Calculations on the point defect Sn_In (site 1 of 2) in ordered In0.5Ga0.5P (space group R3m) (1 in 8) with MACE-MPA-0 (machine-learned potential) yield a ΔE_sub of 0.65 eV.
Calculations on a (100) film of Ni2GeSi (about 9 Å thick, with V for the outermost Ge) with PBEsol yield an average nearest-neighbor distance of 2.318 angstrom, a vertical distance between the top and bottom atoms of 7.655 angstrom and a separation between a replacement atom and the closest atom in the rest of the thin film of 2.426 angstrom.
Calculations on GeSeSnTe (space group Pm) with LDA yield a theoretical band gap Eg of 0.25 eV.
Calculations on ordered Ta0.5Nb0.5P (010) (space group Pc) (4.7 Å film) with r²SCAN yield an electron work function of 4.63 eV.
Calculations on Bi2ClO7V2 (space group P1) (far pair) with PBE0 yield a theoretical energy separation between the highest filled and lowest empty states of 3.350 eV, a net μ_spin per cell of 2 μ_B and a maximum spin magnetic moment on a single atom of 0.717 μ_B.
With PBEsol, we obtain for Ca2ZrHfO6 (calcium zirconium hafnium oxide) (space group R3m) (remark: doubtful: it includes the strain energy of another functional's geometry) a heat of formation of -3.33 eV/atom.
With MACE-MPA-0 (machine-learned potential), we obtain for GeN4Sn2 (space group I-42d) a Voigt–Reuss–Hill shear modulus of 46.87 GPa, an E_VRH of 124.2 GPa, a largest normal-mode wavenumber at the simulation cell's Brillouin-zone center of 693.4 cm⁻¹, an isotropic Poisson ratio (VRH) of 0.325 and a Vickers hardness predicted by an empirical model of 7.078 GPa.
With r²SCAN, we obtain for lanthanum orthoantimonate (space group Pbcn) a conduction-band effective mass of 0.55 m_e.
Calculations on the (100) surface of Ni-Al compound NiAl5 (space group C2/m) (6.7 Å film) with MEAM (force field) yield a γ_surf of 0.55 J/m².
With HSE06@PBE, we obtain for CdMgSSe (11-20) (space group R3m) (6.2 Å film) a theoretical band gap Eg of 3.05 eV.
With PET-OMAD-S (machine-learned potential), we obtain for BiCuOTe (100) (space group P4/nmm) (4.1 Å film) a γ_surf of 0.36 J/m².
With PBEsol, we obtain for Mg3CdZn2O6 (magnesium cadmium zinc oxide) (space group Cm) a conduction-band effective mass of 0.24 m_e.
Calculations on Al substituting for Zn (site 2 of 2) in MgCd3Zn2S6 (space group P3m1) (1 in 6) with PBEsol0 (remark: doubtful) yield a net μ_spin per cell of 0.000 μ_B and a maximum spin magnetic moment on a single atom of 0.000 μ_B.
Calculations on the neutral point defect P_Ga in GaAl2P3 (gallium aluminum phosphide) (space group P3m1) (24-atom cell) with HSE06 yield a theoretical largest gap near EF of 0.805 eV and a theoretical energy separation between the highest filled and lowest empty states of 0.000 eV.
Calculations on GeSi3TaTi (space group C2) with TPSS yield an electronic DOS in a window of about ±0.4 eV centered on the Fermi energy of 0.280 states/eV per atom.
With PBEsol, we obtain for Cs2AgBiI4Br2 (space group I4/mmm) a calculated density of 5.194 g/cm^3, an average nearest-neighbor distance of 3.102 angstrom, an a of 8.427 angstrom, a c lattice constant of 11.26 angstrom, an average bond length from Br to its 2 closest atoms of 2.814 angstrom and an average bond length from I to its 2 closest atoms of 2.979 angstrom.
With PBEsol, we obtain for ordered Sn0.5Si0.5O2 (space group C2221) a Voigt–Reuss–Hill shear modulus of 15.83 GPa and an E_VRH of 31.54 GPa.
Calculations on α-plumbous fluoride (001) (15.7 Å film) with HSE06@PBE yield a theoretical min. direct gap of 5.907 eV. Experiment gives bulk PbF2 (CaF2 type, Fm-3m) a band gap of 5.0 eV (approximate).
With PBE, we obtain for ordered Ta0.75Nb0.25C (110) (space group P4/mmm) (4.5 Å film) an average nearest-neighbor distance of 2.154 angstrom, a slab thickness between the outermost nuclei of 2.313 angstrom and a shortest interatomic contact of 2.146 angstrom.
With PBE0@PBE, we obtain for a sheet of WSSe (space group P-3m1) (3 layers) (remark: doubtful) an E_vac − E_VBM of 5.82 eV.
With GFN1-xTB (tight binding), we obtain for the point defect N_C (site 1 of 2) in 4H-carborundum (1 in 16) a theoretical largest gap near EF of 2.252 eV and a theoretical energy separation between the highest filled and lowest empty states of 0.000 eV. Measurements on undoped SiC (4H, P63mc) find a band gap of 3.2 eV (298 K).
Calculations on the neutral point defect Va_N (site 2 of 2) in boron nitride (space group P-6m2) (48-atom cell, B-rich) with LDA (remark: doubtful: it includes the strain energy of another functional's geometry) yield a formation enthalpy of 5.49 eV.
With PBE, we obtain for C3Ge3Si2 (11-20) (space group P3m1) (4.9 Å film) a γ_surf of 0.92 J/m².
With PBE, we obtain for CSi3 (space group R-3) an a of 8.250 angstrom, a c lattice constant of 5.560 angstrom, a calculated density of 2.926 g/cm^3, an average nearest-neighbor distance of 1.859 angstrom and an average bond length from C to its 4 closest atoms of 1.859 angstrom.
Calculations on the (110) surface of Ag-Cu-Al compound AgCuAl2 (space group P4mm) (6.0 Å film) with PET-OMat-S (machine-learned potential) yield a γ_surf of 1.00 J/m².
With MACE-MPA-0 (machine-learned potential), we obtain for the point defect Sb_Mo in ordered W0.75Mo0.25S2 (space group Imm2) (1 in 4) (remark: doubtful: it includes the strain energy of another functional's geometry) a ΔE_sub of 5.24 eV.
With PBEsol, we obtain for the point defect Al_Mg (3-fold site) in AsIMg2 (space group P3m1) (under -0.75% of biaxial strain in the (0001) plane (on the ordered crystal's own axes), 1 in 18) (remark: doubtful) a ΔE_sub of 0.99 eV.
Calculations on the (110) surface of zinc-blende GaAs (space group F-43m) (10.0 Å film) with PBE+SOC yield an E_vac − E_VBM of 4.80 eV. In experiments on it, the ionisation energy is 5.5 eV (zinc blende, single crystal, (110) face, cleaved in UHV).
Calculations on the (001) surface of stishovite (SiO2) (space group P42/mnm) (9.4 Å film) with SevenNet-l3i5+D3(BJ) (machine-learned potential) yield a γ_surf of 2.97 J/m². In experiments on SiO2 (phase not stated), the mean surface energy is 0.307 J/m² (silica).
With rev-vdW-DF2, we obtain for the point defect Cl_Se in MoSSeTe2W (space group P3m1) (1 in 4) an a of 3.365 angstrom, a c lattice constant of 13.29 angstrom, an average distance from the impurity site to the 3 nearest atoms of 2.508 angstrom and a relative change in volume per atom of -1.251 %.
Calculations on Ga4SSeTe2 (space group P3m1) with PBEsol+D3(BJ) (remark: doubtful: it includes the strain energy of another functional's geometry) yield a heat of formation of -0.39 eV/atom.
Calculations on Mn2InB2 (manganese indium boride) (space group Cmmm) with rev-vdW-DF2 yield an electronic DOS in a window of about ±0.2 eV centered on the Fermi energy of 0.694 states/eV per atom.